r2SCAN run on monoclinic RbSbB₂O₆ in No. 9 finished: conduction-band effective mass at 14° from the normal to the (001) plane = 0.53 m0, effective mass of electrons at an angle of 14° to the crystallographic a axis = 0.59 m0, electron m* (∥ b) = 0.84 m0
r2SCAN with spin–orbit coupling run on rhombohedral TlAsS₂O₈ in No. 148 finished: energy separation of the spin-split valence bands = 0.00 meV, spin-splitting parameter α of the valence band = 0.00 eV Å, CB spin splitting = 0.00 meV, conduction band spin splitting parameter α_c = 0.00 eV Å
r2SCAN run on tetragonal Y₂Cu₄Ga₃Al in No. 115 finished: average QTAIM atomic volume of Y = 15.9 Å^3, average QTAIM atomic volume of Cu = 18.0 Å^3, average QTAIM atomic volume of Ga = 18.0 Å^3, average QTAIM atomic volume of Al = 10.7 Å^3
r2SCAN run on monoclinic Sr₃Zn₂Ga₄ in No. 12 finished: bulk elastic modulus = 41 GPa
r2SCAN run on SrPt2GeSi in P4/nmm finished: DOS at E_F = 0.41 per eV per atom
r2SCAN run on monoclinic BaZrSiO₅ in No. 15 finished: ⟨q_Bader⟩(Ba) = 1.62 e, ⟨q_Bader⟩(Zr) = 2.71 e, ⟨q_Bader⟩(Si) = 3.30 e, ⟨q_Bader⟩(O) = -1.53 e
r2SCAN run on monoclinic SrCaGaGeN in No. 11 finished: slope of E_g versus pressure = -11.3 meV/GPa, calculated volume deformation potential of the band gap a_V = 0.62 eV, calculated hydrostatic deformation potential of the lowest direct gap (dE/d ln V) = 0.65 eV, bulk modulus B = 54.6 GPa
r2SCAN+U run on Tl3CaNi2F9 in P-3m1 finished: magnitude of C_Q(Ni) = 0.231 MHz, highest-frequency Ni NQR line = 0.116 MHz
r2SCAN run on orthorhombic Mg₆Pd₅Pt in No. 65 finished: atomic volume = 15.6 Å³ per atom
r2SCAN run on orthorhombic Cu₂ZnGeSe₂S₂ in No. 42 finished: slope of E_g versus pressure = 46.5 meV/GPa, calculated volume deformation potential of the band gap a_V = -3.49 eV, calculated hydrostatic deformation potential of the lowest direct gap (dE/d ln V) = -3.49 eV, bulk modulus B = 75.0 GPa
r2SCAN run on tetragonal Zr₅CoZn₄ in No. 123 finished: absorption cross section per particle volume (C_abs/V) for a small sphere immersed in water, 400 to 700 nm = 13 μm²/μm³, absorption cross section per particle volume (C_abs/V) for a small sphere immersed in water, 700 to 1350 nm = 4.8 μm²/μm³
r2SCAN run on La3Ag5 in Fdd2 finished: product of resistivity and electron mean free path along the least favourable axis = 31.3 ×10⁻¹⁶ Ω m²